Computed values

PdIr4Nb5 in P4/mmm, tetragonal, (110) slab, film 6.0 angstroms in thickness | HSE06 hybrid DFT (remark: doubtful: it includes the strain energy of another functional's geometry) | E_surf: 2.74 J/m^2
ordered LaAs0.5Sb0.5 in P6_3/mmc, hexagonal, (11-20) slab, film 11.0 angstroms in thickness | r2SCAN meta-GGA | E_surf: 0.97 J/m^2
NaCl-type CeSb, (001) slab, film 9.4 angstroms in thickness | PBEsol+SOC | E_surf: 0.69 J/m^2
Ni3B in Cmcm, orthorhombic, (100) slab, film 4.1 angstroms in thickness | SevenNet-l3i5 (machine-learned potential) | E_surf: 2.61 J/m^2
MnFeSi2 in P21, (100) surface, 4.4 Å film | PET-OMat-S (machine-learned potential) | E_surf: 2.07 J/m^2
CuIrCa4 in C2/c, monoclinic, (001) slab, film 10.6 angstroms in thickness | r²SCAN+D3(BJ)-ATM+SOC (remark: doubtful: it includes the strain energy of another functional's geometry) | E_surf: 0.87 J/m^2
Al11Cu in C2/m, monoclinic, (100) slab, film 14.5 angstroms in thickness | N12 (remark: doubtful: it includes the strain energy of another functional's geometry) | E_surf: 1.13 J/m^2
CaYPt2 in Amm2, (010) surface, 9.6 Å film | DFT (PBEsol) | E_surf: 1.33 J/m^2
MgSi2O5 in Cmcm, orthorhombic, (001) slab, film 14.4 angstroms in thickness | rigid-ion Morse (force field) | E_surf: 1.08 J/m^2
AuNiBi2 in P-3m1, (10-10) surface, 15.0 Å film | r2SCAN meta-GGA | E_surf: 0.56 J/m^2
CuCaAs in I4_1md, tetragonal, (110) slab, film 7.2 angstroms in thickness | DFT (PBEsol) | E_surf: 0.88 J/m^2
Rh2RuZr3 in P-3m1, trigonal, (10-10) slab, film 15.9 angstroms in thickness | HSE06 hybrid DFT (remark: doubtful: it includes the strain energy of another functional's geometry) | E_surf: 1.72 J/m^2
AuTa3 in P4/mmm, tetragonal, (110) slab, film 7.1 angstroms in thickness | HSE06 hybrid DFT (remark: doubtful: it includes the strain energy of another functional's geometry) | E_surf: 2.34 J/m^2
In6YLa5 in Immm, orthorhombic, (001) slab, film 8.2 angstroms in thickness | WC (remark: doubtful: it includes the strain energy of another functional's geometry) | E_surf: 0.98 J/m^2
Hf2Ni4ZnAl in P-3m1, (10-10) surface, 7.0 Å film | DFT (PBEsol) | E_surf: 2.64 J/m^2
BaIn3Bi in I4mm, (100) surface, 7.3 Å film | DFT-LDA (remark: doubtful: it includes the strain energy of another functional's geometry) | E_surf: 0.54 J/m^2
NiSi in P4/mmm, tetragonal, (101) slab, film 10.1 angstroms in thickness | PET-OMat-S (machine-learned potential) | E_surf: 0.68 J/m^2
V2Ga2O7 in C2/m, monoclinic, (110) slab, film 4.9 angstroms in thickness | DFT (PBEsol) | E_surf: 0.90 J/m^2
Hg3BeS4 in I-42m, tetragonal, (100) slab, film 8.4 angstroms in thickness | PET-OMat-S (machine-learned potential) | E_surf: 0.45 J/m^2
ZrIrPtZn in I-4m2, (100) surface, 10.2 Å film | DFT-LDA (remark: doubtful: it includes the strain energy of another functional's geometry) | E_surf: 2.49 J/m^2
CuIrHfSc in F-43m, cubic, (110) slab, film 6.8 angstroms in thickness | SevenNet-0 (machine-learned potential) | E_surf: 1.20 J/m^2
HgSn2Pb2S5 in Cm, monoclinic, (010) slab, film 8.3 angstroms in thickness | PET-OMAD-S (machine-learned potential) | E_surf: 0.27 J/m^2
Ni2PdPtFe2 in P4/mmm, tetragonal, (101) slab, film 10.2 angstroms in thickness | EAM (force field) | E_surf: 2.06 J/m^2
delafossite CuAlO2 in R-3m, (11-20) surface, 8.5 Å film | r²SCAN+D3(BJ) | E_surf: 1.81 J/m^2
In2ZnIr in P6_3/mmc, hexagonal, (11-20) slab, film 11.1 angstroms in thickness | r2SCAN meta-GGA | E_surf: 1.07 J/m^2
W3V4Ti2 in P-3m1, trigonal, (10-11) slab, film 10.2 angstroms in thickness | HSEsol (remark: doubtful: it includes the strain energy of another functional's geometry) | E_surf: 2.25 J/m^2
Y2Cu2Ga in Cmmm, (110) surface, 7.7 Å film | PET-OMat-S (machine-learned potential) | E_surf: 1.18 J/m^2
CuAg5 in Cm, monoclinic, (010) slab, film 5.6 angstroms in thickness | PET-MAD-S 1.6 (machine-learned potential) | E_surf: 1.12 J/m^2
Rh6Sc2B in Fm-3m, cubic, (111) slab, film 18.3 angstroms in thickness | r²SCAN+SOC (remark: doubtful: it includes the strain energy of another functional's geometry) | E_surf: 2.27 J/m^2
NiCo2Ru2Si10 in C2/m, monoclinic, (100) slab, film 9.1 angstroms in thickness | PET-OMat-S (machine-learned potential) | E_surf: 1.66 J/m^2
La3GeS2 in Immm, (001) surface, 6.3 Å film | r2SCAN meta-GGA | E_surf: 0.93 J/m^2
MnRh2Al in Fm-3m, (110) surface, 4.2 Å film | HSE06 hybrid DFT (remark: doubtful: it includes the strain energy of another functional's geometry) | E_surf: 2.04 J/m^2